{"formula": "CaO6SiTe", "sg": "No. 149", "xc": "HSE", "wavenumber of the strongest Raman band above 50 cm⁻¹ at the HSE06 level [cm^-1]": 765, "HSE06 differential Raman cross section per unit volume of the most intense peak above 50 cm⁻¹ [10⁻⁹ per cm and steradian]": 236.9, "HSE06 differential Raman cross section per unit volume summed over all non-LO lines above 50 cm⁻¹ [10⁻⁹ per cm and steradian]": 312.3, "HSE06 area fraction of the strongest peak in the Raman spectrum [%]": 76, "highest Γ-point phonon frequency without LO–TO splitting (HSE06) [cm^-1]": 769}